BEEF-vdW on rev-vdW-DF2 geometries gives an ordered monolayer of the phosphonic acid C4H11O3P (R-PO(OH)2 → RPO3H* + ½ H2, R = butyl) on bare Cu(110) (4.46 molecules per nm², 2 per cell) (remark: this kind of calculation missed its lab check; such changes were mostly too negative; a thicker slab binds a little more weakly) a work function change upon coating of -0.33 eV.
r²SCAN+rVV10 predicts that the etch step (*Ge)(*Si)GeH2 + H(g) → (*Si)GeH3 + *Ge• (H• breaking the Ge-Ge back bond; once the site has reacted with 1 H2) on H-covered Si0.5Ge0.5(100) surface (2×1, 1 H on each dimer atom) (at a site with one Ge that starts bonded to H at 1.53, H at 1.54, Si at 2.39 and Ge at 2.43 Å, whose 2.43 Å bond breaks, 1.22 nm² cell) (remark: this method missed its lab check on barriers; for an etchant aimed at that atom, though a free one may go elsewhere; no saddle was found; one random arrangement of the alloy; semilocal DFT tends to lower or remove radicals' barriers) has an activation energy relative to the start of the reaction path of 0.00 eV.
r²SCAN+rVV10 gives the reaction H2O(g) → OH* + H* (dissociative adsorption) at two neighbouring top atoms (bare C and bare C) on otherwise H-saturated 4H-SiC(000-1) (cell cross-section 0.98 nm² parallel to the surface) (remark: this method missed its lab check on barriers; a lower path may exist; a spin crossing wasn't calculated) an activation barrier from the adsorbed state of 0.79 eV, a transition state energy with respect to the isolated reactants of 0.47 eV and a reverse activation barrier E_a(rev) of 3.17 eV.
r²SCAN gives Zr-site Ce (CeZr) in Pb2ZrTiO6 in R3m (remark: this charge state isn't settled) a distance between Ce and its nearest neighbor O in the +4 charge state of 2.09 Å, an off-centre displacement of the Ce atom at charge +4 of 0.16 Å, a distance between Ce and its nearest neighbor O in the 0 charge state of 2.14 Å, an off-centre displacement of the Ce atom at charge 0 of 0.15 Å, a distance between Ce and its nearest neighbor O in the -1 charge state of 2.22 Å and an off-centre displacement of the Ce atom at charge -1 of 0.02 Å.
optB88-vdW//rev-vdW-DF2 gives Mo(PF3)6/Mo5Si3(110) (Si-terminated) (remark: the same calculation in rev-vdW-DF2 missed its lab check) an adsorption energy (negative values indicate binding) of -0.69 eV and a formation energy (reference phases: Mo(s), HF(g), PH3(g), H2(g)) of -13.08 eV.
r²SCAN predicts that an O atom (bonded to 1 Ga and 3 Zn; 2.45 Å from the defect) at an O vacancy holding one H (charge +1; as H on metal; the missing O was bonded to 1 Ga and 3 Zn; nearest metals Zn at 1.8 Å, Zn at 1.8 Å, Zn at 2.2 Å, Ga at 2.7 Å and Zn at 3.3 Å) in amorphous phase of In-Ga-Zn-O with 1:1:2 cation stoichiometry (remark: not checked against measurements; a learned potential made the glass; without the cell's charged background, about 0.2 eV higher per unit of positive charge; with the core hole its sign may differ) has an initial-state ΔBE(O 1s) vs. the O mean in the defect-free film of 0.23 eV and a ΔE_B(O 1s, initial state) with respect to the same site in the defect-free cell of 0.42 eV.
HSE06 on r²SCAN geometries predicts that an O atom (bonded to 2 In and 1 Zn at 1.87 to 2.09 Å) in amorphous In-Zn-O with In:Zn = 2:1 (melt-quench model no. 6, without defects) (remark: such values missed their lab check; a learned potential made the glass; the sign means little, as η is near 1) has a ¹⁷O quadrupolar coupling constant C_Q of 4.22 MHz.
r²SCAN+rVV10 predicts that the reaction O-H* + O-Al(acac)2* → (O)2Al(acac)* + Hacac (later ligand exchange; following O-H* + Al(acac)3 → O-Al(acac)2* + Hacac; the grafted Al is bonded to one O and two OH of the surface) on α-Al2O3(0001) bearing 15.3 bridging OH per nm² (hydroxylated) (calculated in a cell of 1.37 square nanometers) has a TS bond length of the new H-O bond of 1.01 Å, a saddle-point distance R(O···H) of the bond broken in the reaction of 1.84 Å, a transition-state Al-O bond length, shorter of the two bonds broken of 1.86 Å and an interatomic Al-O distance at the TS for the longer of two bonds that break of 3.41 Å.
HSE06 on r²SCAN geometries predicts that an O atom (bonded to 2 In and 1 Ga; 3.14 Å from the defect) at an O vacancy (charge +2; the missing O was bonded to 1 In and 2 Ga; nearest metals Ga at 2.0 Å, In at 2.0 Å, Ga at 3.0 Å, Ga at 3.1 Å and Ga at 3.5 Å) in amorphous phase of In-Ga-Zn-O with 2:3:1 cation stoichiometry (remark: such values missed their lab check; a learned potential made the glass) has a ¹⁷O quadrupolar coupling constant C_Q of 4.82 MHz.
ωB97M-V/C-PCM//B3LYP-D4 predicts that the aqueous cleavage of the Si-O bond of Si(OH)F2-OSiH3 (a cluster model of SiO2) by HF with H3PO4 (3 further explicit waters, etchant at 1 mol/L, its parts already together, associative path) (remark: this method missed its lab check) has a log10 of the Eyring rate constant per bond (s⁻¹) at 25 °C and 1 M preassociated etchant of 2.8.
rev-vdW-DF2 gives gaseous Ti2(iPr-amd)2Cl6 (from the P21/c polymorph, 2 formula units per primitive cell) a total dipole moment of 0.00 D, a lowest normal-mode frequency (harmonic) of 19 1/cm, a Ti-Cl bond length (avg.) of 2.374 Å and a Ti-N bond length (avg.) of 2.064 Å.
r²SCAN on r²SCAN+rVV10 geometries gives an O atom (in C5O5W; bonded to C, and to Ti of the surface; one of 4 alike) of the adsorbed product of the step W(CO)6 → W(CO)5* + CO* on pristine TiN(100) (0.86 nm⁻² coverage) (remark: the program warned about the relaxation's electronic state; the product may have lower forms) a Bader atomic charge q(O) in the electronic ground state of -1.26 e, a final-state Bader charge of O, including the core-hole charge of -0.79 e and a core-hole-induced increase in the adsorbate's Bader electron count (overestimates CT) of 0.66.
r²SCAN molecular dynamics predicts that a PKA on the O sublattice of InGaZnO4 (Ga/Zn-ordered layered cell with b shortest and c longest, coordinated by 1 Ga and 3 In, 182-atom cell, 0 K, kick direction [-0.93 1 -0.13], 51° off the closest bond direction, missing the O atom 3.3 Å downrange by 0.7 Å) has a maximum excursion d_max of the primary knock-on atom (PKA) following a recoil of 11.9 eV of 2.39 Å, a maximum excursion d_max of the primary knock-on atom (PKA) following a recoil of 14.3 eV of 2.62 Å, a maximum excursion d_max of the primary knock-on atom (PKA) following a recoil of 17.2 eV of 4.14 Å and a maximum excursion d_max of the primary knock-on atom (PKA) following a recoil of 18.8 eV of 4.26 Å.
r²SCAN predicts that C_O with added H near the a-HfO2/a-InGaZn4O7 interface (3.7 Å from interface 1 on the amorphous InGaZn4O7 side) (remark: one site in one model; includes a wider rearrangement of the stack; an unsure charge correction; the passivant doesn't stay bonded at the defect; not checked against measurements) has an E_b(H) referenced to H interstitial 5.8 Å inside a-InGaZn4O7, bound > 0, E_F = E_V of a-InGaZn4O7 of 0.24 eV and an E_b (positive if bound) vs. interstitial H 5.8 Å into amorphous InGaZn4O7, E_F at the conduction band minimum of amorphous InGaZn4O7 of 0.24 eV.
r²SCAN+rVV10 + harmonic transition-state theory on rescaled r²SCAN geometries and vibrations gives interstitial He (He_i) diffusion in Pt in Fm-3m (remark: not checked against measurements; run without spin, though r2SCAN would give the crystal moments; in at least one functional the barrier is too small to resolve; rough, as the barrier is comparable to kT; most of the impurity would be trapped at vacancies, so a measured diffusivity would be lower) a base-10 logarithm of the diffusivity D (m²/s) at 100 °C of -6.9, a base-10 logarithm of the diffusivity D (m²/s) at 400 °C of -6.9, a base-10 logarithm of the diffusivity D (m²/s) at 800 °C of -6.9, a diffusion activation energy Q (from the slope of the Arrhenius plot at 400 °C) of 0.01 eV and a log₁₀ of the diffusivity prefactor in m²/s at 400 °C of -6.9.
r²SCAN+rVV10 gives the band of the torsion of OH bonded to Hf (mixed with the antisymmetric Hf-O stretch of OH bonded to two Hf; the lower in wavenumber of 2 such; one mode per cell) on a-HfO2 (6.7 OH/nm²) (cell covering 1.2 square nanometres) (remark: one small patch, and a learned potential made the glass; less sure, as it couples to atoms that were held) a share of the assigned vibration in the band of 45 %.